Within GGA-PBE, monoclinic GeO8Ti3 (C2) is found to have a theoretical band gap of 3.4 eV.

trigonal Al2As2GaP (P3m1) was studied in GGA-PBEsol, where its static permittivity equals 12.

rhombohedral Bi2MgZr (R-3m) (+1% uniaxial strain along [0001]) was studied in r²SCAN, where its density of states within about 0.2 eV of the Fermi level equals 0.355 states/eV per atom and its mean Fermi velocity equals 5.213 10⁵ m/s.

Within LDA, monoclinic S2Se2SnTi (P2/m) (on the lattice of SnHfS2Se2) is found to have a density of states within about 0.2 eV of the Fermi level of 0.309 states/eV per atom.

Within GGA-PBEsol, tetragonal HfO6Pb2Ti (P4/mmm) is found to have a volume of 13 Å³/atom.

Within GGA-PBEsol, tetragonal FeNaNb2O6 (P4/mmm) is found to have a density of states within about 0.2 eV of the Fermi level of 0.683 states/eV per atom, a spin polarisation near the Fermi level of -76.60 % and a largest spin moment on one atom of 3.425 μB.

rhombohedral GaNi2PTi2 (R3m) was studied in GGA-PBE, where its elastic constant C13 equals 85.70 GPa, its elastic constant C33 equals 271.1 GPa and its elastic constant C44 equals 74.29 GPa.

Within GGA-PBEsol, rhombohedral AlAs2Ga4Sb3 (R3m) is found to have a lattice constant a of 4.209 Å, a lattice constant c of 51.63 Å, a density of 5.163 g/cm³ and a mean distance to the nearest neighbour of 2.534 Å.